Calculated properties

Compound, Case, Method, Remark, Result
oxygen interstitial (O_i) in a-In-Ga-Zn-O with In:Ga:Zn = 10:1:1, "where, in charge state 0, a peroxide bond joins an O with 2.18 and 2.26 Å bonds to In and an O with 2.16 and 2.22 Å bonds to In, E_F at the conduction band bottom, referenced to half the energy of O2", HSE06 hybrid DFT, "a learned potential made the glass; not checked against measurements, and a related check on crystals missed; a single hole may be bound too weakly; one site in one model", energy of formation for charge state -1 0.93 eV
adsorbed CCC on Al/Ni-terminated NiAl(110), -, r2SCAN+rVV10//rev-vdW-DF2, the same calculation in rev-vdW-DF2 missed its lab check, E_form using CH4 gas and H2 gas as references 6.54 eV
MoO2(CH3C(O)CHC(CH2)O)(acac) adsorbed on Mo(111), acac: acetylacetonate, rev-vdW-DF2, this method missed its lab check, "ΔE_form (ref. Mo(s), CH4(g), H2O(g), H2(g)) 2.69 eV"
adsorbed CHCHCHC(C)C on Ni/Si-terminated NiSi(111), -, rev-vdW-DF2, this method missed its lab check, E_form using CH4 gas and H2 gas as references 8.31 eV
O vacancy near the interface of monoclinic HfO2(001) on amorphous SiO2, "0.5 Å into the monoclinic HfO2 from interface 2, at a site bonded to 2 Hf + 1 Si, Fermi level at the VBM of monoclinic HfO2, against O2 molecules", HSE06 hybrid DFT, one site in one model; not checked against measurements, formation energy for a defect charge of 0 6.02 eV; formation energy for a defect charge of -1 11.21 eV; formation energy for a defect charge of -2 16.95 eV
F at an interstitial site in amorphous In-Zn oxide (In:Zn = 1:2 at. ratio), "fluoride when the charge is -1, F bridging Zn, Zn and In at 1.98, 2.03 and 2.22 Å respectively, Fermi level at the CB minimum, μ_F taken from ½F2", DD-PBE0, a learned potential made the glass; not checked against measurements; one site in one model, energy of formation for charge state -1 -3.18 eV
interstitial O in amorphous In-Ga-Zn oxide (In:Ga:Zn = 5:1:3), "at a site where it rests at charge 0 as a peroxide ion, with O bonded to In at 2.17 Å, In at 2.21 Å, and O bonded to Zn at 2.00 Å, Zn at 2.07 Å, Zn at 2.19 Å, Fermi level at the conduction band minimum, against ½O2", r2SCAN meta-GGA, "a learned potential made the glass; not checked against measurements, and a related check on crystals missed; one site in one model", energy of formation for charge state 0 0.57 eV; energy of formation for charge state -2 -1.00 eV
CH3C(CH3)N* on Co(0001), -, r2SCAN+rVV10//rev-vdW-DF2, the same calculation in rev-vdW-DF2 missed its lab check, "formation energy E_f with respect to gaseous CH4, NH3 and H2 2.02 eV"
"CH2OH adsorbate on Al3Ti(110), Al-terminated", -, r2SCAN+rVV10//rev-vdW-DF2, the same calculation in rev-vdW-DF2 missed its lab check, "formation energy E_f with respect to gaseous CH4, H2O and H2 1.05 eV"
"CH3NH adsorbate on Al3Ta(110), Al-terminated", -, r2SCAN+rVV10//rev-vdW-DF2, the same calculation in rev-vdW-DF2 missed its lab check, "formation energy E_f with respect to gaseous CH4, NH3 and H2 -0.24 eV"
"OH(ads) on θ-CuAl2(001) (Al-term., 13.7 O/nm² preadsorbed)", surface cell area 1.46 nm², r2SCAN+rVV10//rev-vdW-DF2, the same calculation in rev-vdW-DF2 missed its lab check on clean surfaces; the surface itself rearranges; the layer rearranges into a lower form than its reference; the layer has a lower arrangement that the search missed; may include a further rebuilding of the surface, E_form using H2O gas and H2 gas as references -2.29 eV; change in adsorption energy relative to the clean surface (positive = weaker binding) -0.55 eV
Al(CH3)2* on Ni(111), -, rev-vdW-DF2, "this method missed its lab check; some starts fell apart, so it may be short-lived", formation energy E_f with respect to solid aluminum and gaseous CH4 and H2 -0.20 eV
O at an interstitial site in amorphous In-Zn oxide (In:Zn = 1:3 at. ratio), "at a site where it rests at charge 0 as a peroxide ion, with O bonded to Zn at 1.94 Å, Zn at 2.08 Å, Zn at 2.15 Å, and O bonded to Zn at 1.99 Å, Zn at 2.14 Å, Zn at 2.29 Å, Fermi level at the conduction band minimum, against ½O2", HSE06 hybrid DFT, "a learned potential made the glass; not checked against measurements, and a related check on crystals missed; one site in one model; includes a lasting rearrangement of the glass", energy of formation for charge state -2 -0.23 eV
OH adsorbed on Rh(111) precovered with 1.9 acac per nm², "1.57 nm² cell, acac: acetylacetonate", RPBE//rev-vdW-DF2, the same calculation in rev-vdW-DF2 missed its lab check on clean surfaces, E_form using H2O gas and H2 gas as references 0.43 eV
F at an interstitial site in amorphous In-Ga oxide (In:Ga = 1:1 at. ratio), "fluoride site in the -1 state, F–cation distances 1.97 Å (Ga) and 2.24 Å (In), E_F at the CB edge, ref. ½F2", HSE06 hybrid DFT, a learned potential made the glass; not checked against measurements; one site in one model, energy of formation for charge state -1 -3.13 eV
F_O defect in amorphous Ga2O3, "O site with O–Ga bonds of 1.86, 1.89 and 1.96 Å before defect formation, ε_F at the CBM, μ = ½E(F2) and ½E(O2)", HSE06 hybrid DFT, a learned potential made the glass; not checked against measurements; one site in one model; includes a lasting rearrangement of the glass, energy of formation for charge state -1 0.52 eV
substitutional F at the O site in a-InGaZnO with In:Ga:Zn = 2:1:3, "averaged across sites, E_F at the CBM, relative to half the F2 and half the O2 energies", HSE06 hybrid DFT, a learned potential made the glass; not checked against measurements, energy of formation for charge state +1 -1.20 eV
(O2)_i in a-InGaZnO4 (270 K/ps quench), "at the edge of a void, where it stays an S = 1 O2 molecule at net charge 0, neither O attached to a metal, electron chemical potential at the CBM, O2 gas reservoir", HSE06 (relaxed in HSE06), "a learned potential made the glass; not checked against measurements, and a related check on crystals missed; without dispersion; one site in one model", energy of formation for charge state 0 0.86 eV
substitutional Cl at the O site in a-InGaZnO with In:Ga:Zn = 2:2:1, "E_F = E_C, relative to ½Cl2 and ½O2, O site with In neighbors at 2.21, 2.23, 2.29 and 2.44 Å in the pristine host", DD-PBE0, a learned potential made the glass; not checked against measurements; one site in one model, energy of formation for charge state +1 1.52 eV; energy of formation for charge state -1 2.01 eV
RuO(tmm) adsorbed on Ru(10-15), tmm: trimethylenemethane, r2SCAN+rVV10//rev-vdW-DF2, the same calculation in rev-vdW-DF2 missed its lab check, "ΔE_form (ref. Ru(s), CH4(g), H2O(g), H2(g)) 1.74 eV"
cyclic CCCH2CH2CCCH2CH adsorbed on the Ir(111) surface, -, optB88-vdW//rev-vdW-DF2, the same calculation in rev-vdW-DF2 missed its lab check, E_form using CH4 gas and H2 gas as references 7.21 eV
near-interface oxygen vacancy in a-HfO2/a-InGaZnO4, "a-InGaZnO4 side, 2.7 Å from interface 1, local coordination 1 Ga + 1 In + 1 Zn, Fermi level at the valence band maximum of a-InGaZnO4, O2 molecule reference", r2SCAN meta-GGA, one site in one model; a lower structure may be missing; not checked against measurements, formation energy for a defect charge of +2 -0.41 eV
SiHCl adsorbed on Si-terminated CoSi2(111), -, r2SCAN+rVV10//rev-vdW-DF2, "the same calculation in rev-vdW-DF2 missed its lab check; some starts fell apart, so it may be short-lived", "formation energy E_f with respect to gaseous SiH4, HCl and H2 -1.90 eV"
Si vacancy near the interface of SiO2 on 4H-SiC(11-20), "0.7 Å into the 4H-SiC from interface 2, at a site bonded to 3 C + 1 O, Fermi level at the VBM of 4H-SiC, against Si", r2SCAN meta-GGA, one site in one model; the defect moves or rebonds away from this site; includes a wider rearrangement of the stack; probably a metastable form; not checked against measurements, formation energy for a defect charge of -2 7.83 eV
ZrI adsorbed on Si-terminated ZrSi2(021) (axes c < a < b), -, RPBE//rev-vdW-DF2, the same calculation in rev-vdW-DF2 missed its lab check, formation energy E_f with respect to solid zirconium and gaseous HI and H2 -2.50 eV
N2 interstitial in amorphous In-Ga oxide with a cation ratio of In:Ga = 2:1, "at a site beside a void where it rests at charge 0 as an N2 molecule, with N bonded to Ga at 2.32 Å, and N bonded to In at 2.41 Å, Fermi level at the conduction band minimum, against N2 gas", HISS, a learned potential made the glass; not checked against measurements; without dispersion; one site in one model, energy of formation for charge state 0 2.05 eV
interstitial O in amorphous In-Ga-Zn oxide (In:Ga:Zn = 1:3:2), "at a site where it rests at charge 0 as a peroxide ion, with O bonded to Ga at 1.92 Å, Zn at 2.12 Å, and O bonded to Ga at 1.89 Å, Zn at 2.00 Å, Fermi level at the conduction band minimum, against ½O2", DD-PBE0, "a learned potential made the glass; not checked against measurements, and a related check on crystals missed; one site in one model", energy of formation for charge state 0 0.92 eV; energy of formation for charge state -2 -2.22 eV
SiCl2N(C(CH3)(NCH(CH3)2))(CH(CH3)2) adsorbed on Si-terminated NiSi2(111), -, optB88-vdW//rev-vdW-DF2, the same calculation in rev-vdW-DF2 missed its lab check, "ΔE_f (references: CH4(g), NH3(g), SiH4(g), HCl(g), H2(g)) 3.19 eV"
near-interface oxygen vacancy in a-SiO2/a-InGaZnO4, "a-InGaZnO4 side, 3.3 Å from interface 1, local coordination 1 Ga + 1 In + 2 Zn, Fermi level at the valence band maximum of a-InGaZnO4, O2 molecule reference", HSE06 hybrid DFT, one site in one model; includes a wider rearrangement of the stack; not checked against measurements, formation energy for a defect charge of +1 0.77 eV; formation energy for a defect charge of 0 3.44 eV
CH3CH(CH3)C(CH3)CH3 adsorbed on CsCl-type RuSi(110) with Ru/Si termination, -, optB88-vdW//rev-vdW-DF2, the same calculation in rev-vdW-DF2 missed its lab check, E_form using CH4 gas and H2 gas as references 3.32 eV
"H_i near the Si3N4/Al0.25Ga0.75N interface, both polar faces of Al0.25Ga0.75N", "3.6 Å into the Al0.25Ga0.75N from interface 1, the metal face, (0001), of Al0.25Ga0.75N against Si3N4, bonded to 1 N at charge +1, bonded to 1 Al + 2 Ga at charge -1, Fermi level at the VBM of Al0.25Ga0.75N, against H2 molecules", HSE06 hybrid DFT, one site in one model; its depth differs with its charge; not checked against measurements, formation energy for a defect charge of -1 4.94 eV
adsorbed RhCl on Al/Rh-terminated RhAl(110), -, r2SCAN+rVV10//rev-vdW-DF2, the same calculation in rev-vdW-DF2 missed its lab check, formation energy E_f with respect to solid rhodium and gaseous HCl and H2 -0.25 eV